Calculated properties

Calculations on the silicon recoil atom in cubic SiGe in No. 216 (single 61.6 eV recoil along [-1 0.15 0.55] in a 144-atom cell at 0 K, 4-fold Ge coordination, launched 46° from the vector to a bonded neighbour, initial line of flight passing 1.1 Å from the Ge atom 4.5 Å ahead) with r2SCAN molecular dynamics (remark: may depend on the cell's size, as an interstitial ended nearer an image of its vacancy) yield a final number of germanium vacancies (V_Ge) of 1, a final number of silicon vacancies (V_Si) of 0.00, a number of displaced atoms remaining (interstitial, off-site or antisite) of 3, a number of same-species replacements of 1 and a distance between the initial and final positions of the primary knock-on atom (PKA) of 0.4 Å.